cubic Li-Ag compound LiAg3 [Pm-3m] by DFT-r2SCAN (remark: doubtful) → DOS near EF (about ±0.2 eV) 0.274 states/eV per atom
rhombohedral Pb2MnTe4 (lead manganese telluride) [R-3m] by v2-sregTM → DOS near EF (about ±0.2 eV) 0.483 states/eV per atom, spin polarization near EF 55.54 %, maximum local spin moment 3.820 μ_B
A15 V3Au [Pm-3n], +1% uniaxial strain along [001], other dimensions held by SCAN → DOS near EF (about ±0.2 eV) 1.537 states/eV per atom
tetragonal Hf-Mo-W-Pb compound Hf4MoWPb2 [P4/mmm], (100)-plane biaxial strain: +2% by DFT-r2SCAN → DOS near EF (about ±0.2 eV) 0.455 states/eV per atom, average in-plane stress (tensile positive) 2.826 GPa
Sr2WAgO6 [C2/m] by DFT-PBEsol → DOS near EF (about ±0.2 eV) 0.302 states/eV per atom
orthorhombic SrPd5Ge2 (strontium palladium germanide) [Immm], under 9 GPa pressure by DFT-r2SCAN → DOS near EF (about ±0.2 eV) 0.369 states/eV per atom
tetragonal UNi2Si2 (uranium nickel silicide) [P4/nmm] by DFT-HSE06 → DOS near EF (about ±0.2 eV) 0.325 states/eV per atom, spin polarization near EF 2.15 %, maximum local spin moment 1.937 μ_B
Ga2AlSb3 [F222] by DFT-PBEsol → DOS near EF (about ±0.2 eV) 0.371 states/eV per atom
PdAu2F5 [C2/m] by r2SCAN+D3(BJ) (remark: doubtful) → DOS near EF (about ±0.2 eV) 0.249 states/eV per atom
rhombohedral V2Se3Te [R3m], in the unit cell of Mo2Se3Te by DFT-HSE06 → DOS near EF (about ±0.2 eV) 0.115 states/eV per atom, spin polarization near EF 17.79 %, maximum local spin moment 1.445 μ_B
hexagonal Pd-Pt-Fe compound PdPtFe6 [P-6m2] by PBEsol+SOC → DOS near EF (about ±0.2 eV) 1.313 states/eV per atom, maximum local spin moment 2.743 μ_B, maximum magnitude of the site-projected orbital moment 0.079 μ_B
W2IrPtNi2 [P4mm], on the lattice of W2CoPtNi2 by LAK (remark: doubtful) → DOS near EF (about ±0.2 eV) 0.890 states/eV per atom
La3Ru2Ge3 [C2/m], +2% biaxial strain in the (010) plane, other dimensions held by r2SCAN+D3(BJ) → DOS near EF (about ±0.2 eV) 0.455 states/eV per atom, ΔE vs. the undeformed cell 8.367 meV atom⁻¹, average in-plane stress (tensile positive) 2.720 GPa
ReRu3 [P63/mmc] by DFT-r2SCAN (remark: doubtful) → DOS near EF (about ±0.2 eV) 0.632 states/eV per atom
orthorhombic Y3GaSe2 (yttrium gallium selenide) [Immm], under 1.5 GPa pressure by DFT-r2SCAN → DOS near EF (about ±0.2 eV) 0.200 states/eV per atom
Sb6TeSe3 [Pm] by DFT-PBEsol → DOS near EF (about ±0.2 eV) 0.445 states/eV per atom